Computed values

NaDyCu$_6$O$_8$ [Pm-3] was studied in r2SCANh, where its volumetric mass density equals 6.87 g/cc.
perovskite YScO$_3$ was studied in r2SCAN meta-GGA, where its E$_{ST}$ (hole) equals 0.47 eV and its hole polaron level depth (ε$_{pol}$ − E$_{VBM}$) equals 1.82 eV.
La$_{16}$Ni$_7$CrO$_{24}$F$_{16}$ [P-1] was studied in r2SCAN+U, where its volumetric mass density equals 6.47 g/cc and its E$_{hull}$ (compound itself excluded from the hull) equals 119 meV per atom.
Within r2SCAN+rVV10, HfNi$_8$InGa$_6$ [Pm-3m] is found to have a volumetric mass density of 9.62 g/cc, an E$_{hull}$ (compound itself excluded from the hull) of 97 meV per atom, a cohesion energy of 4.52 eV atom⁻¹ and a N(E$_F$) of 0.42 per eV per atom.
A (210)-oriented surface of H$_2$SiCO [P4/m] was studied in r2SCAN+rVV10, where its surface formation energy equals 0.1 J/m².
P on S's site in LiCuGaAlS4 [P2221] was studied in r2SCAN+rVV10, against HSE06's band edges, where its acceptor ionization energy ΔE$_A$ from the valence band edge equals 1.20 eV, its ionisation energy of the defect's deepest level with respect to the closer band edge equals 1.20 eV and its classical carrier capture barrier ΔE$_b$ equals 4.92 eV.
Within HSE06 hybrid DFT, Li8PbHg4Sn3Te16 [Pm] is found to have a calculated bandgap of 1.0 eV.
Tm$_6$AgTe$_2$ [P-62m] was studied in DFT (PBEsol) (remark: 4f moments left out), where its magnetic moment equals 0.0 Bohr magnetons per atom.
Na$_4$Mg$_2$Sn$_6$B$_9$N$_9$Se$_{16}$ [P3m1] was studied in r2SCAN+rVV10, where its magnetic moment equals 0.0 Bohr magnetons per atom.
TaW [Cmmm] was studied in r2SCAN meta-GGA, where its E$_{form}$ equals -0.1 eV atom⁻¹.
Within r2SCAN meta-GGA, Mn$_2$Si [Cmcm] is found to have an E$_{form}$ of -0.3 eV atom⁻¹.
Within r2SCAN+U, BeMo2O4 [Pnma] is found to have a volumetric mass density of 5.81 g/cc and an E$_{hull}$ (compound itself excluded from the hull) of -1 meV per atom.
Tl4P2O7 [P-3m1] was studied in r2SCAN meta-GGA, where its calculated bandgap equals 3.2 eV.
Within r2SCAN meta-GGA, Mg3Zn5Pt4O16 [Cmm2] is found to have a volumetric mass density of 7.70 g/cc, an E$_{hull}$ (compound itself excluded from the hull) of 18 meV per atom and a cohesion energy of 4.41 eV atom⁻¹.
Mg$_2$Rh$_2$Hg [Cmcm] was studied in DFT-LDA, where its shear modulus μ equals 47 GPa and its Young's modulus equals 127 GPa.
CuTi$_6$N$_3$S$_6$ [P-31m] was studied in r2SCAN meta-GGA, where its bulk elastic modulus equals 102 GPa.
A (010)-oriented surface of Fe$_3$Ni [Cmmm] was studied in r2SCAN meta-GGA, where its electron work function equals 4.7 eV.
Within r2SCAN meta-GGA, Na2(NO2)(NO3) [C2] is found to have a calculated bandgap of 3.2 eV.
Within RPBE, a (001)-oriented surface of TiRu$_4$Ga$_5$ [P4/nmm] is found to have an adsorption energy of atomic hydrogen at the GGA-RPBE level of -0.21 eV, an adsorption energy of CO calculated with the RPBE functional of -0.34 eV and an energy of adsorption of H minus that of CO using the Hammer–Hansen–Nørskov revised PBE (RPBE) functional of 0.13 eV.
Ni$_2$ZnGe$_3$ [R3m] was studied in r2SCAN meta-GGA, where its magnetic moment equals 0.0 Bohr magnetons per atom.
Within r2SCAN meta-GGA, Ta4S [P4/nmm] is found to have a volumetric mass density of 14.12 g/cc, a cohesion energy of 7.32 eV atom⁻¹ and a N(E$_F$) of 0.624 per eV per atom.
CsNaO [R-3m] was studied in r2SCAN+rVV10, where its shear modulus μ equals 10 GPa and its Young's modulus equals 26 GPa.
Within the study of a defect (r2SCAN, against HSE06's band edges), a H interstitial defect in AgCuZnSiTe$_4$ [Pc] is found to have a defect formation energy at mid-gap under the most favorable growth conditions of 1.40 eV.
A (01-12)-oriented surface of Lu$_2$S$_3$ [R-3c] was studied in the study of adsorption in HSE06 (starting from r2SCAN's structures), where its ΔE$_{ads}$(CO) at the HSE06 level equals -0.45 eV.